formula & case & method & remark & result \\
\hline
gas-phase dissociation Nb(NtBu)(OH) → Nb(OH) + NtBu & - & r²SCAN-D4//ωB97X-D3(BJ) & not checked against measurements; a ground state's spin is unsure & bond dissociation energy at 0 K 5.17 eV \\
SiI$_{3}$CH$_{2}$CHCH$_{2}$* → CH$_{2}$CHCH$_{2}$* + SiI$_{3}$* on Ni/Si-terminated NiSi(111) & - & r²SCAN+rVV10//rev-vdW-DF2 & the same calculation in rev-vdW-DF2 missed its lab check & activation barrier from the adsorbed reactant 1.53 eV; energy of the transition state relative to the gas-phase reactant -0.61 eV \\
otherwise clean Si(001)-(2×1) with one subsurface Sn atom directly below the reaction site & reaction H* + H* → H2(g) (recombinative desorption) at neighbouring atoms of two dimers in one row (Si-H and Si-H), lateral cell area of 2.36 nm² & RPBE//r²SCAN+rVV10 & not checked against measurements & reaction energy (to the separated products) 1.23 eV; reaction energy (to the adsorbed products, before desorption) 1.25 eV; desorption energy of the gaseous product -0.03 eV \\
gaseous Sc(OMe) & name: methoxoscandium & ωB97M-V//ωB97X-D3(BJ) & - & change in the anion's energy on relaxing from the neutral's geometry -0.17 eV \\
gaseous CF2Cl2 & name: dichlorodifluoromethane & CCSD(T)//ωB97X-D3(BJ) & - & vertical ionization energy 12.24 eV; adiabatic ionization energy 11.73 eV \\
gaseous H2CN & name: methaniminyl radical & binary-encounter-Bethe (BEB) theory on Hartree-Fock orbitals with an ωB97M-V threshold & not checked against measurements & electron-impact ionization rate coefficient (Maxwellian electrons, kT = 2 eV) 5.5e-17 m³/s; electron-impact ionization rate coefficient (Maxwellian electrons, kT = 3 eV) 5.3e-16 m³/s; electron-impact ionization rate coefficient (Maxwellian electrons, kT = 5 eV) 4e-15 m³/s; electron-impact ionization rate coefficient (Maxwellian electrons, kT = 10 eV) 2.4e-14 m³/s \\
O-precovered Ru(0001) (θ_O = 0.25 ML, hcp hollows, 2×2) with Cl adsorbed at 15.9 atoms/nm² & A = 1.01 nm² per surface cell & r²SCAN+rVV10 & a rebuilt layer, which a real surface needn't reach; this method missed its lab check on level shifts & work function 6.03 eV; change in work function from the unmodified surface 0.74 eV \\
formation of [AgI(H$_{2}$O)] from [Ag(H$_{2}$O)$_{4}$]⁺ and I⁻ in aqueous solution with release of 3 H$_{2}$O & - & r²SCAN-D4/SMD//B3LYP-D4 with 12 explicit outer waters & the same calculation in ωB97M-V/SMD missed its lab check; the method's mean absolute error on like measurements is 1.9 log units & log10 of the binding constant at 25 °C 5.2 \\